Computed values

formula, case, functional, mean bond length from Sn to ammonia [Å], mean bond length from Sn to water [Å], number of hydrogen bonds donated to the outer waters, number of hydrogen bonds accepted from the outer waters
dication [Sn(NH3)(H2O)5]²⁺ in water, "pentagonal pyramidal, singlet", B3LYP-D4/C-PCM with 12 explicit outer waters, 2.311, 2.628, 10, 3